Computed values

When CsKRb2I2Br2 [I-4m2] is calculated with PET-OMat-S+D3(BJ) (machine-learned potential), the bulk elastic modulus is 12 GPa.
We ran SevenNet-0 (machine-learned potential) on GeSi3C3Sn [R3m] and found that its bulk elastic modulus is 131 GPa.
When Mg3ZnF8 [Immm] is calculated with PET-MAD-S 1.6+D3(BJ) (machine-learned potential), the bulk elastic modulus is 109 GPa.
We ran PET-OMAD-S (machine-learned potential) on Pb2SeS [P4/mmm] and found that its bulk elastic modulus is 50 GPa.
When body-centered cubic K is calculated with PBEsol, the bulk elastic modulus is 4 GPa. Experimentally, it has a bulk modulus of 3.1 GPa (isothermal, static compression).
We ran LDA on In4Sb3P [P-43m] and found that its bulk elastic modulus is 51 GPa.
When In6Sb3PAs2 [P3m1] is calculated with PET-OMAD-S+D3(BJ) (machine-learned potential), the bulk elastic modulus is 53 GPa.
When Si2Ge5C [P-42m] is calculated with PBE, the bulk elastic modulus is 82 GPa.
We ran PET-OMAD-S (machine-learned potential) on Hf3ZrTi2C3N3 [P31m] and found that its bulk elastic modulus is 228 GPa.
We ran PET-OMat-S+D3(BJ) (machine-learned potential) on Zr2N2ClBr [R3m] and found that its bulk elastic modulus is 51 GPa.
We ran SevenNet-0 (machine-learned potential) on Ti4V4Mn4FeCo3 [I4mm] and found that its bulk elastic modulus is 230 GPa.
When CoNiCuSn [P21/m] is calculated with MACE-MPA-0 (machine-learned potential), the bulk elastic modulus is 146 GPa.